Calculated properties

Calculations on NiRh3Ir [P-1] with DFT-r2SCAN yield a ΔH$_{f}$ of 0.02 eV per atom. With DFT-r2SCAN, we obtain for In1 Sr2 Zn1 [No. 123] a ΔH$_{f}$ of -0.36 eV per atom. Calculations on Ag4 Sn2 Te5 [No. 166] with r2SCAN+rVV10 yield a ΔH$_{f}$ of -0.09 eV per atom. With DFT-r2SCAN, we obtain for Bi1 Ca4 Ir1 [No. 15] a ΔH$_{f}$ of -0.62 eV per atom. Calculations on Co1 Mo2 P4 V1 [No. 164] with DFT-r2SCAN yield a ΔH$_{f}$ of -0.71 eV per atom. With DFT-r2SCAN, we obtain for Ni2 Tl1 Y1 [No. 51] a ΔH$_{f}$ of -0.33 eV per atom. Calculations on LiTl4F5 [I4/m] with DFT-r2SCAN yield a ΔH$_{f}$ of -2.13 eV per atom. Calculations on Br2 Pd2 Se1 [No. 141] with r2SCAN+rVV10 yield a ΔH$_{f}$ of -0.28 eV per atom.